Calculated properties

PET-MAD-S 1.6 (machine-learned potential) predicts that GaAl₂B₂P₄N (Imm2) has an incompressibility of 114 GPa.
rigid-ion Morse (force field) predicts that SrCa₂O₃ (P3̄m1) has an incompressibility of 103 GPa.
SevenNet-l3i5 (machine-learned potential) gives NiPdZn₁₀ (Imm2) an incompressibility of 100 GPa.
PET-OMat-S (machine-learned potential) gives Rb₂PBr₅ (I4mm) an incompressibility of 9 GPa.
PET-MAD-S 1.6 (machine-learned potential) predicts that TaNb₄ (I4/m) has an incompressibility of 111 GPa.
PBEsol predicts that RhPtCu₄ (P4/mmm) has an incompressibility of 201 GPa.
r²SCAN gives Pt₂NiAl₃ (P4/mmm) an incompressibility of 193 GPa.
rVV10 gives Ni₂Se₃S (C2/m) an incompressibility of 61 GPa.
MACE-MPA-0 (machine-learned potential) predicts that Al₆PAs₅ (C2) has an incompressibility of 87 GPa.
PET-OMAD-S (machine-learned potential) gives Pd₂Ag₂Zn (I4/mmm) an incompressibility of 141 GPa.
PET-OMat-S (machine-learned potential) predicts that Zr₂GaC (R3m) has an incompressibility of 114 GPa.
MACE-MPA-0 (machine-learned potential) predicts that Pd₂PtAgO₆ (Cmmm) has an incompressibility of 154 GPa.
EAM (force field) gives NiPt₂Ag₅ (Cmmm) an incompressibility of 142 GPa.
PET-MAD-S 1.6 (machine-learned potential) gives MgPt5Ag2 (I4/mmm) an incompressibility of 155 GPa.
PBEsol predicts that La₃AlS₆ (R3) has an incompressibility of 60 GPa.
r²SCAN predicts that UNi₄Pt (R3m) has an incompressibility of 206 GPa.
PBEsol predicts that Ir₄Zn₅ (I4/mmm) has an incompressibility of 205 GPa.
PBEsol predicts that Ba8AuIn2 (C2/m) has an incompressibility of 17 GPa.
PBEsol gives Ru₆Pt (P3̄m1) an incompressibility of 336 GPa.
MACE-MPA-0 (machine-learned potential) gives HfFeB₄ (Cmmm) an incompressibility of 302 GPa.
r²SCAN predicts that CsRbOsO4 (I-4) has an incompressibility of 16 GPa.
HSE06 predicts that CaAgCu2Ni2 (Imm2) has an incompressibility of 99 GPa.
PET-OMAD-S (machine-learned potential) predicts that Ta₃Nb₃W (Cm) has an incompressibility of 174 GPa.
PBEsol predicts that KBaMo6Te6 (P-6) has an incompressibility of 44 GPa.
PBEsol predicts that Ti₂Pt₂Pd (P4/mbm) has an incompressibility of 199 GPa.
PBEsol predicts that Cu₄Al₃ (R3) has an incompressibility of 131 GPa.
SevenNet-l3i5+D3(BJ) (machine-learned potential) predicts that MgZn₅STe₄Se (Pm) has an incompressibility of 54 GPa.
r²SCAN gives Zr₃RuLiZn (I4/mmm) an incompressibility of 111 GPa.
PET-OMat-S (machine-learned potential) predicts that CrCo2 (Cmcm) has an incompressibility of 215 GPa.
SevenNet-0 (machine-learned potential) predicts that V₃PtS₇Te (R3m) has an incompressibility of 41 GPa.
HSE06 gives Ta₂RuPdSn₂ (I4̄2d) an incompressibility of 176 GPa.
PBEsol predicts that Ti₄GaC₂Se (P6̄m2) has an incompressibility of 159 GPa.